Simulation summary

crystal	symmetry	case	functional	remark	result
tetragonal RhGa$_{3}$	P4$_{2}$/mnm	-	N12	-	electronic density of states near the Fermi level (within about 0.4 eV) 0.240 states/eV per atom
monoclinic ordered In$_{0.6}$Al$_{0.1}$Ga$_{0.3}$P$_{0.2}$As$_{0.8}$	C2	-	HSE06	-	cell volume per atom 25.6 Å3/atom
triclinic TlSbSe$_{2}$	P1	As substituting for Se (AsSe) (site 2 of 4), 1/24 substitution	LDA	doubtful: it includes the strain energy of another functional's geometry	energy of substitution 1.50 eV
cubic MnGa$_{12}$ (001)	Im$\bar{3}$	slab thickness = 3.7 Å	r2SCAN	-	electronic density of states near the Fermi level (within about 0.2 eV) 0.399 states/eV per atom; near-E$_{F}$ spin polarization -5.69 %; maximum atom-resolved spin moment 4.057 μB
orthorhombic PdPtSi$_{2}$	Pmn2$_{1}$	-	r2SCAN	-	average distance between Pd and its 10 nearest neighbours 2.671 Å
BeZn3Se4	P-43m	Te substituting for Se, 1 in 16	MS-PBEl	doubtful: it includes the strain energy of another functional's geometry	energy of substitution 0.71 eV
orthorhombic Ba$_{3}$Pd$_{2}$Ga$_{2}$	Immm	-	PET-OMAD-S (machine-learned potential)	-	lowest Γ-point phonon frequency excluding acoustic modes (imaginary reported as negative) 16.44 1/cm
hexagonal HfPdAs (10$\bar{1}$0)	P$\bar{6}$2m	slab thickness = 11.5 Å	HSE06	-	vacuum work function 3.94 eV
KZnP	-	(11$\bar{2}$0) slab, thickness: approx. 8 Å	HSE06	-	calculated band-gap energy 2.18 eV
monoclinic Ru$_{2}$Co$_{3}$	C2/m	-	LDA	doubtful: it includes the strain energy of another functional's geometry	enthalpy of formation 0.22 eV/atom
tetragonal MgNi$_{2}$P$_{2}$	I4/mmm	-	LDA	doubtful: it includes the strain energy of another functional's geometry	enthalpy of formation -0.65 eV/atom
monoclinic Pb$_{4}$SnSe$_{2}$Te$_{3}$ (010)	C2/m	slab thickness = 6.7 Å	HSE06	doubtful: it includes the strain energy of another functional's geometry	surface energy γ 0.45 J m-2